Formula	Space group	Case	Theory	Calculated band gap [eV]
ScCuMg₂Se₄	I4̄	at 6 GPa	PBE0	3.95